DFT results

Formula; System; Functional; Interatomic distance R(Hf-Cl) for the bond cleaved during the reaction [Å]; Mayer bond order (MBO) of the Hf–Cl bond cleaved during the reaction; Interatomic distance R(B-H) for the bond cleaved during the reaction [Å]; Mayer bond order (MBO) of the B–H bond cleaved during the reaction; Hf–H distance (bond formed in the reaction) [Å]; Hf–H Mayer BO (bond made in the reaction)
entrance-channel complex of the gas-phase HfH2Cl2 + BH3 → HfH3Cl + BH2Cl exchange reaction; singlet state; ωB97X-D3(BJ); 2.33; 1.17; 1.26; 0.66; 2.09; 0.30